{"formula": "the aqueous equilibrium [Zn(H2O)6]²⁺ + C2H3N4⁻ ⇌ [Zn(C2H3N4)(H2O)5]⁺ + H2O", "case": "ligand, in any protonation state: 3-amino-1,2,4-triazole", "xc": "r2SCAN-D4/SMD//B3LYP-D4 with no outer waters", "remark": "the same calculation in ωB97M-V/SMD missed its lab check; the method's mean absolute error on like measurements is 8.8 log units", "log10 K_assoc at T = 25 °C": 9.3}
{"formula": "solution equilibrium [Al(H2O)6]^3+ + C3H5O3^- <=> [Al(C3H5O3)(H2O)4]^2+ + 2 H2O with water as the solvent", "case": "ligand, in any protonation state: L-lactate", "xc": "ωB97M-V/SMD//B3LYP-D4 with 12 explicit outer waters", "remark": "this method missed its lab check; the method's mean absolute error on like measurements is 1.8 log units", "log10 K_assoc at T = 25 °C": 5.8, "standard free energy of reaction (ΔG°_r, 25 °C) [kJ/mol]": -33.0}
{"formula": "displacement of 2 H2O from [Ni(H2O)6]²⁺(aq) by C3H6NO3⁻(aq) to form [Ni(C3H6NO3)(H2O)4]⁺(aq)", "case": "ligand, in any protonation state: L-serinate", "xc": "LC-ωPBE-D3(BJ)/SMD//B3LYP-D4 with no outer waters", "remark": "the same calculation in ωB97M-V/SMD missed its lab check; the method's mean absolute error on like measurements is 8.8 log units", "log10 K_assoc at T = 25 °C": 16.1}
{"formula": "reaction [Cu(H2O)4]⁺ + C7H6N2 ⇌ [Cu(C7H6N2)(H2O)2]⁺ + 2 H2O in water", "case": "ligand, in any protonation state: benzimidazole", "xc": "PBE0-D3(BJ)/SMD//B3LYP-D4 with no outer waters", "remark": "the same calculation in ωB97M-V/SMD missed its lab check; the method's mean absolute error on like measurements is 8.8 log units", "log10 K_assoc at T = 25 °C": 8.1}
{"formula": "aqueous ligand exchange [Ga(H2O)6]³⁺ + C4H2O4²⁻ → [Ga(C4H2O4)(H2O)4]⁺ + 2 H2O", "case": "ligand, in any protonation state: maleate", "xc": "ωB97M-V/SMD//B3LYP-D4 with 12 explicit outer waters plus a DLPNO-CCSD(T) correction found without them", "remark": "the same calculation in ωB97M-V/SMD missed its lab check; the method's mean absolute error on like measurements is 2.3 log units", "log10 K_assoc at T = 25 °C": 10.7}
{"formula": "aqueous equilibrium [Sc(H2O)7]³⁺ + F⁻ ⇌ [ScF(H2O)5]²⁺ + 2 H2O", "xc": "r2SCAN-D4/SMD//B3LYP-D4 with 12 explicit outer waters", "remark": "the same calculation in ωB97M-V/SMD missed its lab check; the method's mean absolute error on like measurements is 1.9 log units", "log10 K_assoc at T = 25 °C": 5.7}
{"formula": "[Al(H2O)6]³⁺ + C5H8NO2⁻ ⇌ [Al(C5H9NO2)(OH)(H2O)4]²⁺ + H2O in water", "case": "ligand, in any protonation state: L-prolinate", "xc": "PBE0-D3(BJ)/SMD//B3LYP-D4 with no outer waters", "remark": "the same calculation in ωB97M-V/SMD missed its lab check; the method's mean absolute error on like measurements is 8.8 log units", "log10 K_assoc at T = 25 °C": 20.7}
{"formula": "displacement of 3 H2O from [Pb(H2O)6]²⁺(aq) by C2H3O2⁻(aq) to form [Pb(C2H3O2)(H2O)3]⁺(aq)", "case": "ligand, in any protonation state: acetate", "xc": "r2SCAN-D4/SMD//B3LYP-D4 with no outer waters", "remark": "the same calculation in ωB97M-V/SMD missed its lab check; the method's mean absolute error on like measurements is 8.8 log units", "log10 K_assoc at T = 25 °C": 9.8}
{"formula": "the aqueous equilibrium [Mn(H2O)6]³⁺ + F⁻ ⇌ [MnF(H2O)5]²⁺ + H2O", "xc": "ωB97M-V/SMD//B3LYP-D4 with 12 explicit outer waters", "remark": "this method missed its lab check; the method's mean absolute error on like measurements is 1.8 log units", "log10 K_assoc at T = 25 °C": 6.5, "standard free energy of reaction (ΔG°_r, 25 °C) [kJ/mol]": -37.2}
{"formula": "conversion of aqueous [Cu(H2O)6]²⁺ to [Cu(C2F3O2)(H2O)5]⁺ by uptake of C2F3O2⁻ and loss of H2O", "case": "ligand, in any protonation state: trifluoroacetate", "xc": "r2SCAN-D4/SMD//B3LYP-D4 with no outer waters", "remark": "the same calculation in ωB97M-V/SMD missed its lab check; the method's mean absolute error on like measurements is 8.8 log units", "log10 K_assoc at T = 25 °C": 5.8}
{"formula": "aqueous equilibrium [CoCl3(H2O)3]⁻ + Cl⁻ ⇌ [CoCl4]²⁻ + 3 H2O", "xc": "r2SCAN-D4/SMD//B3LYP-D4 with 12 explicit outer waters", "remark": "the same calculation in ωB97M-V/SMD missed its lab check; the method's mean absolute error on like measurements is 1.9 log units", "log10 K_assoc at T = 25 °C": -3.0}
{"formula": "aqueous ligand exchange [Co(H2O)6]³⁺ + C3H2O4²⁻ → [Co(C3H2O4)(H2O)4]⁺ + 2 H2O", "case": "ligand, in any protonation state: malonate", "xc": "ωB97M-V/SMD//B3LYP-D4 with no outer waters", "remark": "this method missed its lab check; the method's mean absolute error on like measurements is 8.1 log units", "log10 K_assoc at T = 25 °C": 30.5, "standard free energy of reaction (ΔG°_r, 25 °C) [kJ/mol]": -174.0}
{"formula": "the aqueous equilibrium [MnF2(H2O)4] + F⁻ ⇌ [MnF3(H2O)3]⁻ + H2O", "xc": "PBE0-D3(BJ)/SMD//B3LYP-D4 with no outer waters", "remark": "the same calculation in ωB97M-V/SMD missed its lab check; the method's mean absolute error on like measurements is 8.8 log units", "log10 K_assoc at T = 25 °C": 8.7}
{"formula": "formation of the neutral complex [Pt(C3H2O4)(H2O)2] from [Pt(H2O)4]²⁺ and C3H2O4²⁻ with release of 2 H2O in aqueous solution", "case": "ligand, in any protonation state: malonate", "xc": "r2SCAN-D4/SMD//B3LYP-D4 with 12 explicit outer waters", "remark": "the same calculation in ωB97M-V/SMD missed its lab check; the method's mean absolute error on like measurements is 1.9 log units", "log10 K_assoc at T = 25 °C": 11.0}
{"formula": "displacement of H2O from neutral [CdCl2(H2O)4] by Cl⁻ in water to give the [CdCl3(H2O)3]⁻ anion", "xc": "PBE0-D3(BJ)/SMD//B3LYP-D4 with 12 explicit outer waters", "remark": "the same calculation in ωB97M-V/SMD missed its lab check; the method's mean absolute error on like measurements is 2.2 log units", "log10 K_assoc at T = 25 °C": 1.4}
{"formula": "aqueous ligand exchange [Au(H2O)4]³⁺ + C2O4²⁻ → [Au(C2O4)(H2O)2]⁺ + 2 H2O", "case": "ligand, in any protonation state: oxalate", "xc": "ωB97M-V/C-PCM//B3LYP-D4 with no outer waters", "remark": "the same calculation in ωB97M-V/SMD missed its lab check", "log10 K_assoc at T = 25 °C": 62.5}
{"formula": "reaction of [Cu(H2O)6]²⁺ with N2H4 in water to give [Cu(N2H4)(H2O)5]²⁺ and H2O", "case": "ligand, in any protonation state: hydrazine", "xc": "ωB97M-V/SMD//B3LYP-D4 with 12 explicit outer waters", "remark": "this method missed its lab check; the method's mean absolute error on like measurements is 1.8 log units", "log10 K_assoc at T = 25 °C": 5.1, "standard free energy of reaction (ΔG°_r, 25 °C) [kJ/mol]": -29.0}
{"formula": "solution-phase equilibrium SO3²⁻ + [Ni(H2O)6]²⁺ ⇌ [Ni(SO3)(H2O)5]⁰ + H2O (solvent: water)", "case": "ligand, in any protonation state: sulfite", "xc": "PBE0-D3(BJ)/SMD//B3LYP-D4 with 12 explicit outer waters", "remark": "the same calculation in ωB97M-V/SMD missed its lab check; the method's mean absolute error on like measurements is 2.2 log units", "log10 K_assoc at T = 25 °C": 8.2}
{"formula": "[Ga(H2O)6]³⁺ + C3H3N2⁻ ⇌ [Ga(C3H4N2)(OH)(H2O)4]²⁺ + H2O in water", "case": "ligand, in any protonation state: pyrazole", "xc": "PBE0-D3(BJ)/SMD//B3LYP-D4 with no outer waters", "remark": "the same calculation in ωB97M-V/SMD missed its lab check; the method's mean absolute error on like measurements is 8.8 log units", "log10 K_assoc at T = 25 °C": 27.2}
{"formula": "the aqueous equilibrium [Hg(H2O)6]²⁺ + C3H4N2 ⇌ [Hg(C3H4N2)(H2O)5]²⁺ + H2O", "case": "ligand, in any protonation state: imidazole", "xc": "DLPNO-CCSD(T)/CBS//B3LYP-D4 plus ωB97M-V/SMD solvation with no outer waters", "remark": "the same calculation in ωB97M-V/SMD missed its lab check; the method's mean absolute error on like measurements is 9.5 log units", "log10 K_assoc at T = 25 °C": 9.5}
{"formula": "aqueous-phase ligand exchange equilibrium [Ga(H2O)6]³⁺ + CH4N2S ⇄ [Ga(CH4N2S)(H2O)5]³⁺ + H2O", "case": "ligand, in any protonation state: thiourea", "xc": "LC-ωPBE-D3(BJ)/SMD//B3LYP-D4 with no outer waters", "remark": "the same calculation in ωB97M-V/SMD missed its lab check; the method's mean absolute error on like measurements is 8.8 log units", "log10 K_assoc at T = 25 °C": 0.4}
{"formula": "the aqueous equilibrium [Al(H2O)6]³⁺ + CH3O3S⁻ ⇌ [Al(CH3O3S)(H2O)5]²⁺ + H2O", "case": "ligand, in any protonation state: methanesulfonate", "xc": "PBE0-D3(BJ)/SMD//B3LYP-D4 with 12 explicit outer waters", "remark": "the same calculation in ωB97M-V/SMD missed its lab check; the method's mean absolute error on like measurements is 2.2 log units", "log10 K_assoc at T = 25 °C": 1.1}
{"formula": "aqueous-phase ligand exchange equilibrium [Ru(NH3)3(H2O)3]³⁺ + NH3 ⇄ [Ru(NH3)4(H2O)2]³⁺ + H2O", "xc": "PBE0-D3(BJ)/SMD//B3LYP-D4 with no outer waters", "remark": "the same calculation in ωB97M-V/SMD missed its lab check; the method's mean absolute error on like measurements is 8.8 log units", "log10 K_assoc at T = 25 °C": 10.8}
{"formula": "the aqueous equilibrium [Au(H2O)4]³⁺ + C2H3O2⁻ ⇌ [Au(C2H4O2)(OH)(H2O)2]²⁺ + H2O", "case": "ligand, in any protonation state: acetate", "xc": "PBE0-D3(BJ)/SMD//B3LYP-D4 with no outer waters", "remark": "the same calculation in ωB97M-V/SMD missed its lab check; the method's mean absolute error on like measurements is 8.8 log units", "log10 K_assoc at T = 25 °C": 29.1}
{"formula": "the aqueous equilibrium [Cu(H2O)6]²⁺ + C4H4O4²⁻ ⇌ [Cu(C4H4O4)(H2O)5] + H2O", "case": "ligand, in any protonation state: succinate", "xc": "ωB97M-V/C-PCM//B3LYP-D4 with no outer waters", "remark": "the same calculation in ωB97M-V/SMD missed its lab check", "log10 K_assoc at T = 25 °C": 24.1}
{"formula": "conversion of aqueous [Pt(H2O)4]²⁺ to [Pt(C2H3O2)(H2O)3]⁺ by uptake of C2H3O2⁻ and loss of H2O", "case": "ligand, in any protonation state: acetate", "xc": "PBE0-D3(BJ)/SMD//B3LYP-D4 with no outer waters", "remark": "the same calculation in ωB97M-V/SMD missed its lab check; the method's mean absolute error on like measurements is 8.8 log units", "log10 K_assoc at T = 25 °C": 16.8}
{"formula": "the aqueous equilibrium [Bi(H2O)8]³⁺ + C2H8N2 ⇌ [Bi(C2H8N2)(H2O)5]³⁺ + 3 H2O", "case": "ligand, in any protonation state: ethylenediamine", "xc": "ωB97M-V/C-PCM//B3LYP-D4 with no outer waters", "remark": "the same calculation in ωB97M-V/SMD missed its lab check", "log10 K_assoc at T = 25 °C": 16.3}
{"formula": "displacement of H2O from neutral [MoF3(H2O)3] by F⁻ in water to give the [MoF4(H2O)2]⁻ anion", "xc": "ωB97M-V/SMD//B3LYP-D4 with 12 explicit outer waters", "remark": "this method missed its lab check; the method's mean absolute error on like measurements is 1.8 log units", "log10 K_assoc at T = 25 °C": -1.3, "standard free energy of reaction (ΔG°_r, 25 °C) [kJ/mol]": 7.4}
{"formula": "reaction of [Zn(NH2OH)(H2O)5]²⁺ with NH2OH in water to give [Zn(NH2OH)2(H2O)4]²⁺ and H2O", "case": "ligand, in any protonation state: hydroxylamine", "xc": "DLPNO-CCSD(T)/CBS//B3LYP-D4 plus ωB97M-V/SMD solvation with no outer waters", "remark": "the same calculation in ωB97M-V/SMD missed its lab check; the method's mean absolute error on like measurements is 9.5 log units; a structure keeps a stray imaginary mode", "log10 K_assoc at T = 25 °C": 1.6}
{"formula": "[Hg(NH3)5]²⁺ + NH3 = [Hg(NH3)6]²⁺ (aqueous)", "xc": "ωB97M-V/SMD//B3LYP-D4 with 12 explicit outer waters plus a DLPNO-CCSD(T) correction found without them", "remark": "the same calculation in ωB97M-V/SMD missed its lab check; the method's mean absolute error on like measurements is 2.3 log units", "log10 K_assoc at T = 25 °C": -3.3}
{"formula": "solution-phase equilibrium S2O3²⁻ + [Ni(H2O)6]²⁺ ⇌ [Ni(S2O3)(H2O)5]⁰ + H2O (solvent: water)", "case": "ligand, in any protonation state: thiosulfate", "xc": "r2SCAN-D4/SMD//B3LYP-D4 with 12 explicit outer waters", "remark": "the same calculation in ωB97M-V/SMD missed its lab check; the method's mean absolute error on like measurements is 1.9 log units", "log10 K_assoc at T = 25 °C": 6.6}
{"formula": "[In(H2O)6]³⁺ + H3SiO4⁻ ⇌ [In(H3SiO4)(H2O)5]²⁺ + H2O in water", "case": "ligand, in any protonation state: silicate", "xc": "DLPNO-CCSD(T)/CBS//B3LYP-D4 plus ωB97M-V/SMD solvation with no outer waters", "remark": "the same calculation in ωB97M-V/SMD missed its lab check; the method's mean absolute error on like measurements is 9.5 log units", "log10 K_assoc at T = 25 °C": 18.0}